DFT results

## transition structure for RhH(CH<sub>2</sub>CHCH<sub>2</sub>)Br(CO)<sub>2</sub> formation from Rh(CH<sub>2</sub>CHCH<sub>2</sub>)(CO)<sub>2</sub> and HBr by gas-phase oxidative addition, singlet-state reaction
ωB97X-D3(BJ) results
Br-H distance (breaking bond): 1.57 Å
Br-H Mayer bond order (breaking bond): 0.64
Rh-Br distance (forming bond): 2.72 Å
Rh-Br Mayer bond order (forming bond): 0.41
Rh-H distance (forming bond): 1.78 Å
Rh-H Mayer bond order (forming bond): 0.30

## transition state of the gas-phase oxidative addition Ru(C2H5)Cp(CO) + HBr → RuH(C2H5)CpBr(CO), singlet-state reaction
ωB97X-D3(BJ) results
Br-H distance (breaking bond): 1.44 Å
Br-H Mayer bond order (breaking bond): 0.88
Ru-Br distance (forming bond): 2.65 Å
Ru-Br Mayer bond order (forming bond): 0.43
Ru-H distance (forming bond): 2.42 Å
Ru-H Mayer bond order (forming bond): 0.06